At the LDA level, Al1 Co1 Hg1 Rh1 (F-43m) (keeping the RhCoZnAl lattice) shows a density of states within about 0.2 eV of the Fermi level of 0.555 states/eV per atom, a mean Fermi velocity of 3.629 10⁵ m/s and a largest spin moment on one atom of 0.000 μB.
At the HSE12s level, Co1 Ni3 Si2 (P-6m2) shows a density of states within about 0.2 eV of the Fermi level of 0.378 states/eV per atom.
At the LDA level, Ga5 Ni2 Pt2 Ru1 (P4mm) (6 GPa) shows a density of states within about 0.2 eV of the Fermi level of 0.413 states/eV per atom.
According to HSE12s, As2 Co5 Sn1 (Immm) has a density of states within about 0.2 eV of the Fermi level of 0.189 states/eV per atom, a spin polarisation near the Fermi level of 54.50 % and a largest spin moment on one atom of 2.488 μB.
At the PBEsol level, In1 O6 Sc2 Ti1 (R3) (2 GPa) shows a density of states within about 0.2 eV of the Fermi level of 0.415 states/eV per atom, a spin polarisation near the Fermi level of 71.74 % and a largest spin moment on one atom of 0.638 μB.
According to r2SCAN, Al1 Co4 In1 Zr4 (C2/m) has a density of states within about 0.2 eV of the Fermi level of 0.822 states/eV per atom.
According to HSE06, Ba2 In1 O4 (I4/mmm) has a density of states within about 0.2 eV of the Fermi level of 0.419 states/eV per atom, a shear modulus (Hill average) of 47.22 GPa, a Young's modulus (Hill average) of 122.0 GPa, an elastic constant C11 of 165.8 GPa, an elastic constant C12 of 58.10 GPa and an elastic constant C13 of 64.86 GPa.
According to PBEsol, Cu1 W5 (C2/m) has a density of states within about 0.2 eV of the Fermi level of 0.633 states/eV per atom.
According to PBEsol, Co2 Fe1 Pd3 (Pmm2) (ε_[001] = -1.5%, uniaxial) has a density of states within about 0.2 eV of the Fermi level of 0.997 states/eV per atom, a spin polarisation near the Fermi level of -72.99 % and a largest spin moment on one atom of 3.020 μB.
According to PBEsol, Au1 S3 Ta1 (Cmcm) has a density of states within about 0.2 eV of the Fermi level of 0.052 states/eV per atom.
According to HSE06, N2 Sc3 Sn2 Ti1 (P3m1) has a density of states within about 0.2 eV of the Fermi level of 0.309 states/eV per atom.
At the r2SCAN level, UWN4 (P4/mmm) (+1.5% biaxial strain in the (001) plane) shows a density of states within about 0.2 eV of the Fermi level of 0.338 states/eV per atom, an energy relative to the unstrained cell of 10.44 meV/atom and a mean in-plane stress, positive in tension of 9.857 GPa.
According to SCAN+rVV10, As1 Cd1 P1 (C2) (1.5 GPa) has a density of states within about 0.2 eV of the Fermi level of 0.285 states/eV per atom.
According to TASK, Cr2Hf2C3 (R3m) (+2% biaxial strain in the (10-10) plane) (remark: doubtful: the average over energy may be far from the value at the Fermi level itself, and can even change the other way) has a density of states within about 0.2 eV of the Fermi level of 0.221 states/eV per atom.
According to PBEsol, SrYMg4Pt2 (Amm2) has a density of states within about 0.2 eV of the Fermi level of 0.573 states/eV per atom.
At the PBEsol level, Cu2InBi (Pmm2) shows a density of states within about 0.2 eV of the Fermi level of 0.349 states/eV per atom and a mean Fermi velocity of 9.435 10⁵ m/s.